r2SCAN+U run on cubic copper oxoselenite finished: net magnetic moment = 0.14 μB/atom; vs experiment: saturation moment per atom 0.151 μB (single crystal, 5 K, magnetometry)
r2SCAN+rVV10 run on K2PtCl6-type Br6H8N2Re finished: net magnetic moment = 0.00 μB/atom
r2SCAN+U run on MnSnF4 in C2/c finished: net magnetic moment = 0.00 μB/atom
r²SCAN run on BiNi6Sc12 in Im-3 finished: net magnetic moment = 0.00 μB/atom
r²SCAN run on Fe2ScTi in P4/mmm finished: net magnetic moment = 0.61 μB/atom
r2SCAN+U run on diplutonium trioxide (Pu2O3) in P-3m1 finished: net magnetic moment = 0.00 μB/atom
r²SCAN run on CePdSbH in P3m1 finished: net magnetic moment = 0.00 μB/atom
r2SCAN+U run on Fe2Na3O6Pd in C2/m finished: net magnetic moment = 0.00 μB/atom
r²SCAN run on BiNi5Y12 in Immm finished: net magnetic moment = 0.03 μB/atom
r²SCAN run on Nb5Pt2V in P-4m2 finished: net magnetic moment = 0.00 μB/atom
r²SCAN run on Au2Pd2Pt in C2/m finished: net magnetic moment = 0.09 μB/atom
r²SCAN run on CaPtY2 in Cmcm finished: net magnetic moment = 0.28 μB/atom
r²SCAN run on Ga3Sb3Sc10 in P-62m finished: net magnetic moment = 0.05 μB/atom
r²SCAN run on AlB2Co5Hf2 in P4/mbm finished: net magnetic moment = 0.15 μB/atom
r²SCAN run on HfMn5Ti4 in P4/mmm finished: net magnetic moment = 0.72 μB/atom
r²SCAN run on MgFeB14 in Imma finished: net magnetic moment = 0.00 μB/atom